PbAu<sub>4</sub>SiP<sub>4</sub> (Amm2); PET-MAD-S 1.6 (machine-learned potential) (remark: doubtful: the cell and its end members may not have kept one structure); enthalpy of mixing ΔH<sub>mix</sub> from the Cmcm end members Au<sub>2</sub>PbP<sub>2</sub> and Au<sub>2</sub>SiP<sub>2</sub> -22.20 meV/atom